First-principles data

We ran r2SCAN+U on a chemically disordered alloy of Ba$_2$Mn$_{0.5}$Zn$_{0.5}$ReO$_6$ [Fm-3m] and found that its cell volume per atom is 13.5 Å³/atom.

We ran r2SCAN+rVV10 with HSE06 band edges on the N$_{O}$ defect in tin(II) monofluorophosphate [P2$_1$/c] (site 4e at 0.31 0.19 0.54) and found that its unpaired electron number in the q = +1 state is 0.00, its unpaired electron number in the q = 0 state is 1 and its unpaired electron number in the q = -1 state is 0.00.

When the Ba$_2$Mn$_3$As$_2$O$_2$(112) surface [I4/mmm] (outermost layer a half layer of Mn, subsurface Ba) is calculated with r2SCAN meta-GGA, the direction-averaged surface stress (tensile positive) is 0.2 N/m.

When Be on B's site in KBOF2 [P21/c] (site 4e at 0.08 0.15 0.18) is calculated with r2SCAN with HSE06 band edges, the emission FWHM at 300 K for electron capture in charge state 0 is 1.06 eV.

When the (11-1) surface of Mn(H2PO4)2·2H2O [P21/c] (ending in H over half a plane of O, O, H, P, H, H2O, O, half a plane of O, H, H, O, O and O) is calculated with r2SCAN+U+rVV10, the occupied surface-state energy relative to the VBM is 0.11 eV and the direction-averaged surface stress (tensile positive) is 0.5 N/m.

When the K$_{Ba}$ defect in 9R-barium metasilicate (site 6c at 0 0 0.21) is calculated with r2SCAN with HSE06 band edges (remark: further charges may be stable), the E$_{ZPL}$ (electron capture, initial charge 0) is 4.40 eV, the relaxation energy for electron capture in charge state 0 is 1.36 eV, the avg. phonon energy (e⁻ capture at q = 0) is 80 meV, the lower bound to the Huang-Rhys S factor for electron capture at a centre in charge state 0 is 17.0, the classical energy barrier to non-radiative electron capture by the defect in charge state 0 is 1.70 eV and the emission maximum assuming radiative electron capture by a center of charge 0 is 3.04 eV.

When a neutral Ge vacancy in Hf3GeO8 [P-43m] (Ge-rich) is calculated with r2SCAN meta-GGA, the net moment change is 0.0 Bohr magnetons.

We ran r2SCAN with HSE06 band edges on the V$_{P}$ defect in ordered Ga$_{0.5}$Al$_{0.5}$P [R3m] (site 3a at 0 0 0.62, in the growth that favours it most) (remark: further charges may be stable) and found that its formation energy ΔE$_f$ with the Fermi level at the center of the bandgap is 3.01 eV.

We ran r2SCAN meta-GGA on a neutral Sr vacancy in SrCu2O3 [Cmmm] (Sr-rich) and found that its energy of formation with atoms fixed at their unrelaxed positions is 8.39 eV and its net moment change is 0.0 Bohr magnetons.

When a neutral Ni vacancy in Mg3NiO4 [Pm-3m] (Ni-rich) is calculated with r2SCAN+U, the net moment change is 0.0 Bohr magnetons.

When the N$_{S}$ defect in SrMg$_2$S$_3$ [P-3m1] (site 2d at 1/3 2/3 0.8) is calculated with r2SCAN with HSE06 band edges, the emission FWHM at 300 K for electron capture in charge state 0 is 0.61 eV.

When the ordered ZnSe$_{0.5}$S$_{0.5}$(10-10) surface [P3m1] (outermost layer ZnSe, subsurface ZnS, from the bulk band edges) is calculated with r2SCAN meta-GGA, the IP is 6.06 eV.

When a small electron polaron in PrHo$_3$S$_6$ [P2$_1$/m] is calculated with r2SCAN meta-GGA (remark: no self-trapped carrier was found), the self-trapping energy E$_{ST}$ is 0.00 eV.

We ran r2SCAN+rVV10 with HSE06 band edges on the Sb$_{i}$ defect in antimony selenide [C2/m] (remark: further charges may be stable) and found that its (2+/3+) triple donor level above the valence band is 0.82 eV and its (2+/3+) triple donor level below the conduction band is 0.02 eV.

We ran r2SCAN meta-GGA on the TiFePt$_2$(001) surface [I4/mmm] (outermost layer TiFe, subsurface 2 Pt and, on the other side, outermost layer 2 Pt, subsurface TiFe) and found that its mean surface excess energy per unit area is 2.48 J m⁻² and its average isotropic surface stress (positive = tensile) is 1.4 N/m.

When the V$_{Al}$ defect in In$_2$AlAs$_3$ [I-4m2] is calculated with r2SCAN+rVV10 with HSE06 band edges, the (2-/+) transition level above the valence band is 0.66 eV, the (2-/+) transition level below the conduction band is 0.47 eV, the (3-/2-) triple acceptor level above the valence band is 0.78 eV and the (3-/2-) triple acceptor level below the conduction band is 0.34 eV.